## NiHfSc (001) (Pnma), 15.3 Å thick layer
PBEsol results
work function: 3.15 eV

## AlB2-type ZrB2 (P6/mmm), Zn substituting for Zr, 1 in 8
r2SCAN results
substitution energy: 4.91 eV

## Y6NiSn2 (P-62m), Ge substituting for Sn, 1 in 6
PBEsol results
substitution energy: 0.10 eV

## RbInSbH (R3m)
r2SCAN results
cell volume per atom: 30.8 Å³/atom